Computed values

compound  case  functional  remark  oxygen-17 quadrupolar coupling C_Q [MHz]
glassy InGaZnO4  O atom (bonded to 1 Ga and 3 Zn; 3.20 Å from the defect) at an O vacancy holding one H (charge -1; as H on metal; the missing O was bonded to 3 In and 1 Zn; nearest metals Zn at 1.5 Å, Zn at 1.7 Å, Zn at 1.8 Å, Zn at 2.4 Å and Zn at 3.2 Å)  LAK on r2SCAN geometries  such values missed their lab check; a learned potential made the glass; metals trap two of the electrons, and in HSE06 such forms are almost never as stable as charge +1; includes a lasting rearrangement of the glass  1.51